Computed values

gaseous SeMe(SH)⁺, doublet, cation of: methyl(sulfanyl)selenium | ωB97X-D3(BJ) | net Hirshfeld charge on the Se atom: 0.44 e | methyl ligand charge (Hirshfeld): 0.21 e | Hirshfeld charge q(SH): 0.35 e | Hirshfeld atomic spin population of selenium: 0.60 | Hirshfeld spin population on the methyl ligand: 0.05 | Hirshfeld spin population on the sulfanyl ligand: 0.35
gaseous SeMe(NCO)⁺, doublet, cation of: (isocyanato)(methyl)selenium | ωB97X-D3(BJ) | net Hirshfeld charge on the Se atom: 0.61 e | methyl ligand charge (Hirshfeld): 0.23 e | Hirshfeld charge on the isocyanato ligand: 0.16 e | Hirshfeld atomic spin population of selenium: 0.68 | Hirshfeld spin population on the methyl ligand: 0.06 | Hirshfeld spin population on the isocyanato ligand: 0.26
gaseous SeF3, name: selenium trifluoride | ωB97X-D3(BJ) | net Hirshfeld charge on the Se atom: 0.58 e | min. signed Hirshfeld charge on one F atom: -0.23 e | most positive F net atomic charge by Hirshfeld partitioning: -0.12 e | Hirshfeld atomic spin population of selenium: 0.72 | lowest integrated spin density on a single F atom (Hirshfeld partitioning): 0.07 | maximum Hirshfeld spin population ρ_s(F): 0.11
gaseous Se(iPr)⁻, singlet, anion of: isopropylselenium | ωB97X-D3(BJ) | net Hirshfeld charge on the Se atom: -0.66 e | iPr group charge (Hirshfeld): -0.34 e
gaseous Se(CF3)2, name: bis(trifluoromethyl)selenium | ωB97X-D3(BJ) | net Hirshfeld charge on the Se atom: 0.07 e | Hirshfeld charge on each trifluoromethyl ligand: -0.03 e
gaseous SeOBr2⁻, doublet, anion of: dibromooxoselenium | ωB97X-D3(BJ) | net Hirshfeld charge on the Se atom: 0.30 e | net Hirshfeld charge on the O atom: -0.34 e | Hirshfeld charge per Br atom: -0.48 e | Hirshfeld atomic spin population of selenium: 0.56 | Hirshfeld atomic spin population of oxygen: 0.39 | Hirshfeld N_α − N_β for each Br atom: 0.03
gaseous SeH(NEtMe), name: (ethylmethylamido)hydridoselenium | ωB97X-D3(BJ) | net Hirshfeld charge on the Se atom: 0.04 e | Hirshfeld charge of the monatomic H ligand on the Se center: 0.02 e | sum of Hirshfeld atomic charges over the ethylmethylamido ligand: -0.06 e
gaseous Se(OH), name: hydroxoselenium | ωB97X-D3(BJ) | net Hirshfeld charge on the Se atom: 0.05 e | OH group charge (Hirshfeld): -0.05 e | Hirshfeld atomic spin population of selenium: 0.84 | Hirshfeld spin population on the hydroxo ligand: 0.16